[HSE06 + one-dimensional multiphonon theory] InGaZnO4 (P2/m), substitutional rhodium on the gallium site (Rh_Ga), ordered cations, spin moment of 2 μB in the 0 charge state and 1 μB in the -1 charge state (remark: other routes probably dominate; such values missed their lab check badly, and real capture can be far faster): direct multiphonon electron capture cross-section at 300 K, charge state 0 = 3.7e-21 cm², direct multiphonon electron capture cross-section at 150 K, charge state 0 = 1.6e-23 cm², direct multiphonon electron capture cross-section at 450 K, charge state 0 = 3e-20 cm², Cn (300 K, direct multiphonon capture, defect charge q = 0 before capture) = 8.6e-14 cm³/s, local Arrhenius activation energy of the electron-capture cross-section σn at about 300 K, trap charge 0 before capture = 0.16 eV